First-principles data

[r2SCAN] RbMg₆BF₁₆ [C2/m]: ρ = 2.82 g/cm³, decomposition energy (negative if stable) = 38 meV/atom, cohesive energy per atom = 4.95 eV atom⁻¹
[r2SCAN+rVV10] BiPb₂RbSe₄ [R3m]: ρ = 6.94 g/cm³, decomposition energy (negative if stable) = 8 meV/atom, cohesive energy per atom = 3.33 eV atom⁻¹
[r2SCAN] Ga₂Zr [Imma]: ρ = 7.33 g/cm³, decomposition energy (negative if stable) = -19 meV/atom, cohesive energy per atom = 4.43 eV atom⁻¹, D(EF) = 0.15 per eV per atom
[r2SCAN] Sn₃Pt₄Ge [P6₃/mmc]: ρ = 12.78 g/cm³, cohesive energy per atom = 5.05 eV atom⁻¹, D(EF) = 0.284 per eV per atom
[r2SCAN] Hf2Zr5B4N4 [R-3m]: ρ = 8.39 g/cm³, decomposition energy (negative if stable) = 55 meV/atom, cohesive energy per atom = 7.12 eV atom⁻¹, D(EF) = 0.36 per eV per atom
[r2SCAN+rVV10] MgCl₂ [P4̄m2]: ρ = 2.04 g/cm³, cohesive energy per atom = 3.57 eV atom⁻¹; vs experimental value: MgCl2 (R-3m): cohesive energy 256.9 kcal/mol; MgCl2 (hexagonal, R-3m): density 2320 kg/m³, or 2.32 g/cm³ (298 K)
[r2SCAN+rVV10] WPb₂CaO₆ [P2₁/c]: ρ = 8.74 g/cm³, cohesive energy per atom = 5.61 eV atom⁻¹
[r2SCAN] Rh6InAl4Sn [Immm]: ρ = 9.13 g/cm³, decomposition energy (negative if stable) = 34 meV/atom, cohesive energy per atom = 5.30 eV atom⁻¹, D(EF) = 0.25 per eV per atom
[r2SCAN] SrGeO₃ [Pm3̄m]: ρ = 6.29 g/cm³, decomposition energy (negative if stable) = 84 meV/atom, cohesive energy per atom = 5.28 eV atom⁻¹; vs experimental value: SrGeO3 (triclinic, P-1): density 4.47 g/cm³ (direct density measurement)
[r2SCAN] MgCuGa2 [P4/mmm]: ρ = 6.03 g/cm³, decomposition energy (negative if stable) = 130 meV/atom, cohesive energy per atom = 2.88 eV atom⁻¹, D(EF) = 0.30 per eV per atom
[r2SCAN+rVV10] ZnLa₂BaSe₅ [I4/mcm]: ρ = 5.99 g/cm³, decomposition energy (negative if stable) = 1 meV/atom, cohesive energy per atom = 4.91 eV atom⁻¹
[r2SCAN+U] Mo₇Si₁₅BAsO₄₈ [P1]: ρ = 3.80 g/cm³, decomposition energy (negative if stable) = 95 meV/atom
[r2SCAN+rVV10] AgCO2 [P21/c]: ρ = 5.42 g/cm³, decomposition energy (negative if stable) = 174 meV/atom, cohesive energy per atom = 4.99 eV atom⁻¹
[r2SCAN] ZrY₂NaKSb₂Cl₂ [P4/nmm]: ρ = 4.30 g/cm³, decomposition energy (negative if stable) = 73 meV/atom, D(EF) = 0.42 per eV per atom
[r2SCAN] Ag3TaO4 [I-43m]: ρ = 8.79 g/cm³, decomposition energy (negative if stable) = 81 meV/atom, cohesive energy per atom = 4.86 eV atom⁻¹
[r2SCAN] Rh₂TlO₄ [P2₁/m]: ρ = 7.56 g/cm³, decomposition energy (negative if stable) = -2 meV/atom, cohesive energy per atom = 4.37 eV atom⁻¹, D(EF) = 0.43 per eV per atom